Compound, Symmetry, Case, Functional, Remark, Formation energy [eV]
tetragonal NbPd₁₄Au, P4/mmm, "neutral Nb_{Pd} (site 2 of 5), 32 atoms per supercell, pure elements as reference", r²SCAN+SOC, -, -1.3
monoclinic Ge₇Si, P2₁/m, "neutral V_{Si}, 64-site supercell, μ_Ge at the Ge-rich limit", PBEsol, -, 2.2
rhombohedral BaMo₆Te₈, R3̄, "neutral V_{Te} (4-fold site), 30 atoms per supercell, pure elements as reference", PBEsol, -, 2.9
cubic LaPo, Fm3̄m, "neutral V_{Po}, 32-site supercell, μ_Po at the Po-rich limit", PBEsol, -, 3.5
InGa6As6Sb, Cm, "neutral In-on-Ga antisite (site 1 of 6), 42-atom cell, from the pure elements", r²SCAN+rVV10, doubtful: it includes the strain energy of another functional's geometry, 0.5
orthorhombic Li₃ClI₂, Imm2, "neutral V_{I}, 30 atoms per supercell, pure elements as reference", r2SCAN, -, 4.0
Nb3W3Mo2, Immm, "neutral Nb-on-W antisite (next to 4 Mo, 2 Nb and 2 W), 32-atom cell, from the pure elements", r²SCAN+D3(BJ)-ATM, -, 0.0
monoclinic Pb₆Cd₂SeTe₇, Pm, "neutral Oᵢ, 32 atoms per supercell, pure elements as reference", PBEsol, -, -0.7
hexagonal LaNi₂Al₃, P6/mmm, "neutral V_{Ni}, 54 atoms per supercell, pure elements as reference", HSE06, doubtful: it includes the strain energy of another functional's geometry, 1.4
In7GaAs6Sb2, Pm, "neutral In vacancy (site 2 of 7), 32-atom cell, from the pure elements", SOGGA, doubtful: it includes the strain energy of another functional's geometry, 2.5
tetragonal Ba₂SrZn, P4/mmm, "neutral Znᵢ, 32 atoms per supercell, pure elements as reference", r²SCAN+SOC, doubtful: it includes the strain energy of another functional's geometry, -0.1
monoclinic Al₆NAsSb₄, C2, "neutral Nᵢ, 36 atoms per supercell, pure elements as reference", r2SCAN, doubtful, -0.6